DFT results

Calculations on a Zn atom (bonded to 5 O; 3.51 Å from the defect) at interstitial H (charge +1; as a hydroxyl; nearest metals Zn at 2.5 Å, In at 2.5 Å, In at 2.7 Å, In at 2.7 Å and In at 2.8 Å) in amorphous In-Zn oxide (In:Zn = 1:2) with r2SCAN meta-GGA (remark: such values missed their lab check; a learned potential made the glass) yield a ⁶⁷Zn C_Q of 7.6 MHz and an EFG asymmetry parameter η of 0.53.